First-principles data

Zr₂CO₆ (P1̄) by r²SCAN+rVV10 => calculated smallest valence-to-conduction band separation at the same k-point 4.12 eV
ScIrSbTe5 (C2/m) by r²SCAN+rVV10 => ρ 7.31 g/cm3, energy relative to competing phases 59 meV atom⁻¹, atomization energy per atom 3.97 eV per atom, total density of states (TDOS) at EF 0.21 per eV per atom
VMn₂S₃ (Pmmn) by r²SCAN+rVV10 => formation energy per atom -1.18 eV per atom
VAl₂O₄ (R3̄m) by r2SCAN => incompressibility 79 GPa
Co₉Si (R3̄m) by r2SCAN => incompressibility 208 GPa
Ru₂RhO₆ (C2/m) by r2SCAN => ρ 7.11 g/cm3, energy relative to competing phases 2 meV atom⁻¹, atomization energy per atom 5.03 eV per atom, total density of states (TDOS) at EF 0.38 per eV per atom
Mg₃B₂N₄ (R3̄m) by r2SCAN => calculated band gap Eg 2.16 eV
CuWSi (Ibam) by r2SCAN => formation energy per atom -0.08 eV per atom
NiSc₂Ca (P4/nmm) by r2SCAN => volume per atom 25.6 Å³/atom
Bi₂Ag₂MgCa (P2₁/m) by r²SCAN+rVV10 => volume per atom 24.9 Å³/atom
Ag₂FeMg (P4/nmm) by r2SCAN => volume per atom 16.3 Å³/atom
Ni₃VO₈As (C2/m) by r²SCAN+U => incompressibility 147 GPa
Ga₂PtPd₃Sc₂ (Pn3̄m) by r2SCAN => shear modulus 27.9 GPa, Young's modulus 78.7 GPa
Fe₂YB₂(0 0 1) slab (I4/mmm) by r2SCAN => surface energy γ 2.10 J m⁻²
Co₃H (P6₃/mmc) by r2SCAN => incompressibility 221 GPa
V₃O₄ (Fmmm) by r²SCAN+U => ρ 5.09 g/cm3, energy relative to competing phases 106 meV atom⁻¹
AlPtBiSe₄ (C2/m) by r²SCAN+rVV10 => magnetic moment 0.00 Bohr magnetons per atom
InNiGe (R3m) by r2SCAN => ρ 8.19 g/cm3, energy relative to competing phases 106 meV atom⁻¹, atomization energy per atom 3.73 eV per atom, total density of states (TDOS) at EF 0.33 per eV per atom
ordered Rb₀.₂₅K₀.₅Li₀.₂₅Ge₀.₇₅Si₀.₂₅(0 0 1) slab (Pmn2₁) by r2SCAN => surface energy γ 0.31 J m⁻²
RuCoSmCaSi₂ (P4/nmm) by r2SCAN => incompressibility 83 GPa
Ag₄NiPa (F4̄3m) by r2SCAN => formation energy per atom 0.27 eV per atom
IrMgPb₂O₆(1 0 0) slab (C2/m) by r2SCAN => surface energy γ 0.92 J m⁻²
BeZnSe₂ (P4̄m2) by r²SCAN+rVV10 => formation energy per atom -0.86 eV per atom
YCoC (P4/mmm), (110) surface by r2SCAN => surface energy γ 1.29 J m⁻²